gas-phase ion-pair formation e⁻ + InMe3(SMe2) → InMe3⁻ + Me2S⁺ + e⁻; CCSD(T)//ωB97X-D3(BJ) (remark: not checked against measurements); thermochemical onset at 0 K 8.95 eV
gas-phase dissociative attachment (e + SnF4(AsH3) → AsH3 + SnF4⁻); CCSD(T)//ωB97X-D3(BJ) (remark: not checked against measurements); thermochemical onset at 0 K -1.95 eV
the gas-phase dissociative electron attachment e⁻ + CrCp(CO)(NO) → Cr(CO)(NO)⁻ + Cp; B2GP-PLYP-D3(BJ)//ωB97X-D3(BJ) (remark: not checked against measurements; a ground state's spin is unsure); thermochemical onset at 0 K 2.68 eV
F⁻ production by DEA to gas-phase TaF4(NiPr2) with TaF3(NiPr2) as the neutral fragment; r2SCAN-D4//ωB97X-D3(BJ) (remark: not checked against measurements); thermochemical onset at 0 K 2.80 eV
gas-phase dissociative electron attachment e⁻ + Zr(SiMe3)(OMe)3 → Zr(SiMe3)(OMe)2 + OCH3⁻; B2GP-PLYP-D3(BJ)//ωB97X-D3(BJ) (remark: not checked against measurements); thermochemical onset at 0 K 3.82 eV
gas-phase dissociative electron attachment e⁻ + Nb(O)HEt2 → Nb(O)HEt + C2H5⁻; PBE0-D3(BJ)//ωB97X-D3(BJ) (remark: not checked against measurements); thermochemical onset at 0 K 3.15 eV
gas-phase ion-pair formation e⁻ + Y(OH)(OiPr)2 → Y(OH)(OiPr)⁺ + OiPr⁻ + e⁻; PBE0-D3(BJ)//ωB97X-D3(BJ) (remark: not checked against measurements); thermochemical onset at 0 K 8.44 eV
gas-phase dissociative ionization e⁻ + P(SiMe3)Cl2 → P(SiMe3)Cl + Cl⁺ + 2 e⁻; B2GP-PLYP-D3(BJ)//ωB97X-D3(BJ) (remark: not checked against measurements); thermochemical onset at 0 K 16.20 eV
gas-phase EI fragmentation MgCl(NiPr2) + e⁻ → [Mg(NiPr2)]⁺ (rearrangement ion) + Cl + 2e⁻; ωB97M-V//ωB97X-D3(BJ) (remark: not checked against measurements); thermochemical onset at 0 K 11.38 eV
gas-phase dissociative ionization e⁻ + SiCpF3 → SiF3 + Cp⁺ + 2 e⁻; CCSD(T)//ωB97X-D3(BJ) (remark: not checked against measurements); thermochemical onset at 0 K 11.95 eV
gas-phase dissociative electron attachment e⁻ + Hf(OMe)4(NMe3) → Hf(OMe)3(NMe3) + OCH3⁻; ωB97M-V//ωB97X-D3(BJ) (remark: not checked against measurements); thermochemical onset at 0 K 3.73 eV
gas-phase dissociative electron attachment e⁻ + Zr(GeH3)(NMe2)3 → Zr(GeH3)(NMe2)2 + NMe2⁻; ωB97M-V//ωB97X-D3(BJ) (remark: not checked against measurements); thermochemical onset at 0 K 3.57 eV
gas-phase dissociative ionization e⁻ + Ge(vinyl)3 → Ge(vinyl)2 + C2H3⁺ + 2 e⁻; CCSD(T)//ωB97X-D3(BJ) (remark: not checked against measurements); thermochemical onset at 0 K 10.96 eV
the gas-phase ion-pair formation e⁻ + MoCl3(OEt) → MoCl2(OEt)⁺ + Cl⁻ + e⁻; CCSD(T)//ωB97X-D3(BJ) (remark: not checked against measurements); thermochemical onset at 0 K 7.65 eV
gas-phase ion-pair formation e⁻ + BMe2Ph → BMePh⁺ + CH3⁻ + e⁻; B2GP-PLYP-D3(BJ)//ωB97X-D3(BJ) (remark: not checked against measurements); thermochemical onset at 0 K 10.06 eV
gas-phase dissociative ionization e⁻ + Ni(OH)(hfac) → Ni(OH)⁺ + hfac + 2 e⁻, hfac: hexafluoroacetylacetonato; PBE0-D3(BJ)//ωB97X-D3(BJ) (remark: not checked against measurements); thermochemical onset at 0 K 12.71 eV
gas-phase dissociative ionization e⁻ + Sn(OEt)4 → Sn(OEt)3 + OEt⁺ (rearranged) + 2 e⁻; PBE0-D3(BJ)//ωB97X-D3(BJ) (remark: not checked against measurements); thermochemical onset at 0 K 9.35 eV
gas-phase dissociative ionization e⁻ + BF3(py) → BF3⁺ + pyridine + 2 e⁻, py: pyridine; CCSD(T)//ωB97X-D3(BJ) (remark: not checked against measurements); thermochemical onset at 0 K 16.63 eV
gas-phase dissociative electron attachment e⁻ + As(NH2)(OtBu)2 → As(NH2)(OtBu) + OtBu⁻; ωB97M-V//ωB97X-D3(BJ) (remark: not checked against measurements); thermochemical onset at 0 K 1.50 eV
the gas-phase dissociative electron attachment e⁻ + CrCp(CO)(NO) → CrCp(CO)⁻ + NO; r2SCAN-D4//ωB97X-D3(BJ) (remark: not checked against measurements; a structure keeps a stray imaginary mode); thermochemical onset at 0 K 2.09 eV
gas-phase dissociative ionization e⁻ + TeH(NMe2) → TeH + NMe2⁺ (rearranged) + 2 e⁻; CCSD(T)//ωB97X-D3(BJ) (remark: not checked against measurements); thermochemical onset at 0 K 7.44 eV
gas-phase dissociative electron attachment e⁻ + V(SMe)4 → V(SMe)3 + SMe⁻; r2SCAN-D4//ωB97X-D3(BJ) (remark: not checked against measurements); thermochemical onset at 0 K 1.20 eV
gas-phase dissociative electron attachment e⁻ + BMe2(CH2SiMe3) → BMe2 + CH2SiMe3⁻; B2GP-PLYP-D3(BJ)//ωB97X-D3(BJ) (remark: not checked against measurements); thermochemical onset at 0 K 3.64 eV
gas-phase ion-pair formation e⁻ + BMe2(CH2Ph) → BMe2⁺ + CH2Ph⁻ + e⁻; r2SCAN-D4//ωB97X-D3(BJ) (remark: not checked against measurements); thermochemical onset at 0 K 8.84 eV
gas-phase ion-pair formation e⁻ + SnH3(NMe2) → SnH3⁻ + NMe2⁺ (rearranged) + e⁻; PBE0-D3(BJ)//ωB97X-D3(BJ) (remark: not checked against measurements); thermochemical onset at 0 K 6.45 eV
gas-phase dissociative ionization e⁻ + MnEt(CO)4 → Mn(CO)4 + C2H5⁺ + 2 e⁻; r2SCAN-D4//ωB97X-D3(BJ) (remark: not checked against measurements; a ground state's spin is unsure); thermochemical onset at 0 K 10.77 eV
gas-phase dissociative ionization e⁻ + Rh(iPr-amd)(C2H4) → Rh(iPr-amd) + C2H4⁺ + 2 e⁻, iPr-amd: N,N'-diisopropylacetamidinato; B2GP-PLYP-D3(BJ)//ωB97X-D3(BJ) (remark: not checked against measurements; a ground state's spin is unsure); thermochemical onset at 0 K 12.45 eV
gas-phase dissociative electron attachment e⁻ + Ta(CH2SiMe3)Cl4 → Ta(CH2SiMe3)Cl3 + Cl⁻; B2GP-PLYP-D3(BJ)//ωB97X-D3(BJ) (remark: not checked against measurements); thermochemical onset at 0 K 0.52 eV
the gas-phase dissociative ionization e⁻ + PtBr2(CO)2 → PtBr(CO)2⁺ + Br + 2 e⁻; CCSD(T)//ωB97X-D3(BJ) (remark: not checked against measurements); thermochemical onset at 0 K 11.16 eV
the gas-phase dissociative electron attachment e⁻ + Ti(NH2)3(NMe2) → Ti(NH2)3⁻ + NMe2; CCSD(T)//ωB97X-D3(BJ) (remark: not checked against measurements; a ground state's spin is unsure); thermochemical onset at 0 K 3.53 eV
gas-phase ion-pair formation e⁻ + Y(iPr)Cl2 → Y(iPr)Cl⁺ + Cl⁻ + e⁻; ωB97M-V//ωB97X-D3(BJ) (remark: not checked against measurements); thermochemical onset at 0 K 7.40 eV
gas-phase dissociative ionization e⁻ + GaCl3(OMe2) → GaCl3 + Me2O⁺ + 2 e⁻; CCSD(T)//ωB97X-D3(BJ) (remark: not checked against measurements); thermochemical onset at 0 K 11.04 eV